First-principles data

r²SCAN + Landauer transport predicts that C at the Σ9 (221)[1-10] symmetric tilt boundary in face-centred cubic Rh (interstitially segregated, 1.15 solute atoms per square nanometre) (remark: this method missed its lab check on pure metals' clean boundaries; may not be converged) has a segregation-induced change in GB specific resistance of 0.028 fΩ m², an areal resistance of 0.432 fΩ m², a mean electron reflection probability of 49.4 % and a Landauer G/A of 1.143 ×10¹⁵ S/m².